With HISS, we obtain for $\mathrm{V_{S}}^{0}$ (site 3 of 3) in FeMn$_{2}$S$_{4}$ (space group Cm, No. 8) (cell size N$_{atoms}$ = 28) a net spin moment of the cell of 5.139 μB and a largest spin moment on one atom of 4.308 μB.
With DFT (LDA), we obtain for $\mathrm{V_{Ga}}^{0}$ (site 2 of 2) in MgGa$_{2}$SnN$_{4}$ (space group Pm, No. 6) (cell size N$_{atoms}$ = 32) a net spin moment of the cell of 3 μB and a largest spin moment on one atom of 0.678 μB.
With r2SCAN+rVV10, we obtain for $\mathrm{Sb_{Mg}}$ in MgZn$_{2}$S$_{2}$Se (space group Imm2, No. 44) (1 out of 9) a net spin moment of the cell of 1 μB and a largest spin moment on one atom of 0.276 μB.
Calculations on $\mathrm{Ru_{Ga}}$ in β-GaS (space group P6$_{3}$/mmc, No. 194) (1 out of 16) with r2SCAN+D3(BJ) (remark: doubtful: the moment doesn't fit the electron count, so bands are partly filled on this k-mesh) yield a net spin moment of the cell of 0.876 μB and a largest spin moment on one atom of 0.536 μB.
With r2SCAN+D4, we obtain for Zn substituting for In in Fr2LiInCl6 (space group Fm-3m) (1 in 4) a net spin moment of the cell of 1 μB and a largest spin moment on one atom of 0.116 μB.
Calculations on a neutral P vacancy (site 2 of 6) in In4GaAlP6 (space group P3m1) (48-atom cell) with DFT-r2SCAN (remark: doubtful: the moment doesn't fit the electron count, so bands are partly filled on this k-mesh) yield a net spin moment of the cell of 0.556 μB and a largest spin moment on one atom of 0.039 μB.
With DFT-HSE06, we obtain for $\mathrm{V_{Pd}}^{0}$ in a sheet of Pd$_{2}$Se$_{3}$ (cell size N$_{atoms}$ = 20) (remark: doubtful) a net spin moment of the cell of 0.500 μB and a largest spin moment on one atom of 0.117 μB.
Calculations on $\mathrm{Se_{Cl}}$ (site 1 of 2) in Na$_{2}$CdSnCl$_{6}$ (space group R3, No. 146) (1 out of 24) with DFT (LDA) yield a net spin moment of the cell of 1 μB and a largest spin moment on one atom of 0.315 μB.
Calculations on a neutral K interstitial in K2NaMnCl6 (space group I4/m) (30-atom cell) with r2SCAN+rVV10 yield a net spin moment of the cell of 13 μB and a largest spin moment on one atom of 4.303 μB.
With AM05, we obtain for $\mathrm{P_{Ga}}^{0}$ (site 2 of 2) in In$_{3}$Ga$_{3}$Al$_{2}$P$_{8}$ (space group P$\bar{4}$, No. 81) (cell size N$_{atoms}$ = 32) (remark: doubtful) a net spin moment of the cell of 0.182 μB and a largest spin moment on one atom of 0.030 μB.
Calculations on $\mathrm{H_{i}}^{0}$ in RbNaIrF$_{6}$ (space group P312, No. 149) (cell size N$_{atoms}$ = 27) with r2SCAN+D3(BJ) yield a net spin moment of the cell of 2 μB and a largest spin moment on one atom of 0.532 μB.
Calculations on Mo substituting for W (4-fold site) in ErAgW2O8 (space group C2/m) (1 in 4) with TASK yield a net spin moment of the cell of 6 μB and a largest spin moment on one atom of 2.896 μB.
Calculations on $\mathrm{V_{As}}^{0}$ (site 3 of 4) in Ga$_{2}$AlPAs$_{2}$ (space group P3m1, No. 156) (cell size N$_{atoms}$ = 48) with DFT-HSE06 (remark: doubtful) yield a net spin moment of the cell of 0.500 μB and a largest spin moment on one atom of 0.039 μB.
Calculations on $\mathrm{Ag_{Hf}}$ in cotunnite HfO$_{2}$ (space group Pnma, No. 62) (1 out of 8) with rev-vdW-DF2 yield a net spin moment of the cell of 0.995 μB and a largest spin moment on one atom of 0.245 μB.
Calculations on Cd substituting for Bi in Cs3Bi2Cl9 (space group P321) (1 in 4) with DFT-PBEsol (remark: doubtful: the moment doesn't fit the electron count, so bands are partly filled on this k-mesh) yield a net spin moment of the cell of 0.549 μB and a largest spin moment on one atom of 0.049 μB.
Calculations on $\mathrm{Ga_{Mn}}$ in CaMnF$_{6}$ (space group Fm$\bar{3}$m, No. 225) (1 out of 4) with PBEsol+U yield a net spin moment of the cell of 10 μB and a largest spin moment on one atom of 2.926 μB.
Calculations on $\mathrm{V_{O}}^{0}$ in SrRuCoO$_{6}$ (space group P312, No. 149) (cell size N$_{atoms}$ = 27) with TM yield a net spin moment of the cell of 5 μB and a largest spin moment on one atom of 1.141 μB.
Calculations on $\mathrm{P_{O}}$ (next to 1 Mg and 2 Mo) in wolframite-type MgMoO$_{4}$ (space group P2/c, No. 13) (doped with 12.5% phosphorus) with DFT-PBEsol yield a net spin moment of the cell of 1 μB and a largest spin moment on one atom of 0.473 μB.
Calculations on $\mathrm{Cl_{F}}$ in Cs$_{2}$CaMnF$_{6}$ (space group Fm$\bar{3}$m, No. 225) (1 out of 18) with DFT-PBEsol yield a net spin moment of the cell of 15 μB and a largest spin moment on one atom of 4.379 μB.
With DFT-PBEsol, we obtain for Cd substituting for Sc in ScBi2InO6 (space group R3) (25% Cd) a net spin moment of the cell of 1 μB and a largest spin moment on one atom of 0.162 μB.
Calculations on $\mathrm{Te_{I}}$ in H$_{4}$NI (space group P4/nmm, No. 129) (1 out of 8) with r2SCAN+rVV10 yield a net spin moment of the cell of 1 μB and a largest spin moment on one atom of 0.422 μB.
Calculations on $\mathrm{Cr_{i}}^{0}$ in CrVP$_{2}$O$_{8}$F$_{2}$ (space group P$\bar{1}$, No. 2) (cell size N$_{atoms}$ = 28) with DFT-PBEsol yield a net spin moment of the cell of 12 μB and a largest spin moment on one atom of 2.595 μB.
Calculations on B substituting for C in Mn3SnC (space group Pm-3m) (1 in 7) with HSE03 yield a net spin moment of the cell of 64.79 μB and a largest spin moment on one atom of 3.023 μB.
Calculations on a vanadium substitutional on Zn in B1 ZnO (doped with 6.25% vanadium) with mBJ yield a net spin moment of the cell of 3 μB and a largest spin moment on one atom of 2.699 μB.
With DFT-r2SCAN, we obtain for $\mathrm{V_{Cs}}^{0}$ (site 1 of 2) in CsNiF$_{3}$ (space group R3m, No. 160) (cell size N$_{atoms}$ = 30) (remark: doubtful: the moment doesn't fit the electron count, so bands are partly filled on this k-mesh) a net spin moment of the cell of 4.714 μB and a largest spin moment on one atom of 1.891 μB.
Calculations on Te substituting for Br (next to 2 Ca) in Rb2CaBr4 (space group C2/m) (1 in 20) with DFT-r2SCAN yield a net spin moment of the cell of 1 μB.
Calculations on $\mathrm{V_{Ga}}^{0}$ (site 1 of 2) in MgGa$_{2}$Se$_{2}$Te$_{2}$ (space group P1, No. 1) (cell size N$_{atoms}$ = 35) with DFT-PBEsol yield a net spin moment of the cell of 1 μB and a largest spin moment on one atom of 0.275 μB.
Calculations on $\mathrm{W_{Ti}}$ in baddeleyite TiO$_{2}$ (1 out of 8) with TM yield a net spin moment of the cell of 2 μB and a largest spin moment on one atom of 0.884 μB.
With DFT-PBEsol, we obtain for $\mathrm{Al_{Sn}}$ in Pd$_{9}$NiSn$_{2}$ (space group P4/mmm, No. 123) (1 out of 4) (remark: doubtful: the cells may be in different spin or electronic states, so their differences needn't come from the stated change) a net spin moment of the cell of 0.025 μB.
With BEEF-vdW, we obtain for $\mathrm{Au_{Pd}}$ (site 1 of 4) in CoPdNi (space group P3m1, No. 156) (doped with 25% gold) (remark: doubtful) a net spin moment of the cell of 10.45 μB.
With DFT-r2SCAN, we obtain for $\mathrm{P_{O}}$ in Cs$_{2}$RbOCl (space group Cmcm, No. 63) (1 out of 6) a net spin moment of the cell of 1 μB.
Calculations on $\mathrm{V_{I}}^{0}$ (site 2 of 3) in ordered K$_{0.2}$Na$_{0.8}$I (space group Immm, No. 71) (cell size N$_{atoms}$ = 30) with DFT (LDA) (remark: doubtful: the moment doesn't fit the electron count, so bands are partly filled on this k-mesh) yield a net spin moment of the cell of 0.889 μB and a largest spin moment on one atom of 0.161 μB.